Simulation summary

According to r2SCAN+rVV10, the Y-Mn-Bi compound Y<sub>6</sub>MnBi<sub>2</sub> in No. 189 has a field gradient Vzz (Mn) of -0.02 ×10²¹ V/m², a field gradient Vzz (Bi) of 2.11 ×10²¹ V/m², a field gradient's asymmetry (Bi) of 0.00, a quadrupole coupling size (Bi) of 21.5 MHz and a highest NQR line (Bi) of 3.59 MHz.

At the r²SCAN level, the copper americium tungsten oxide CuAmW<sub>2</sub>O<sub>8</sub> in No. 2 shows a field gradient Vzz (Cu) of 10.6 ×10²¹ V/m², a field gradient's asymmetry (Cu) of 0.54, a quadrupole coupling size (Cu) of 56.1 MHz and a highest NQR line (Cu) of 29.4 MHz.

At the r2SCAN+rVV10 level, the barium tin arsenide BaSnAs<sub>2</sub> in No. 140 shows a field gradient Vzz (As) of -23.5 ×10²¹ V/m², a field gradient's asymmetry (As) of 0.58, a quadrupole coupling size (As) of 177 MHz and a highest NQR line (As) of 93.1 MHz.

At the r²SCAN level, BeNa<sub>2</sub>PH in No. 11 shows a field gradient Vzz (Be) of 1.10 ×10²¹ V/m², a field gradient's asymmetry (Be) of 0.34, a quadrupole coupling size (Be) of 1.41 MHz, a highest NQR line (Be) of 0.718 MHz, a field gradient Vzz (P) of 3.08 ×10²¹ V/m² and a field gradient's asymmetry (P) of 0.31.